According to transition-state theory on r²SCAN+rVV10, the reaction O-[C4H12NSi]* + Ru(EtCp)(NC4H4) → O-Ru(NC4H4)* + [C4H12NSi]EtCp (Ru(EtCp)(NC4H4) = (ethylcyclopentadienyl)(pyrrolyl)ruthenium) at a full inhibitor layer of bis(dimethylamino)dimethylsilane (bound by SiMe2(NMe2)2 + H* → SiC4H12N* + C2H7N; 0.7 per nm²) on methylated amorphous SiO2 (a model of SiOCH), with 2.8 Si-CH3 and 1.4 OH per nm² (1.45 nm² cell, gas at 10 Pa) (remark: not checked against measurements; a higher saddle may lie on the way; no saddle was found; one patch of a glass that a learned potential made; the products lie above the transition state; the slab may have a lower form; with estimated vibrations) has a log10(r_net / s⁻¹) per site at 150 °C, competing reactions neglected of -40.4, a log10(r_net / s⁻¹) per site at 250 °C, competing reactions neglected of -31.8 and a log10(r_net / s⁻¹) per site at 350 °C, competing reactions neglected of -25.9.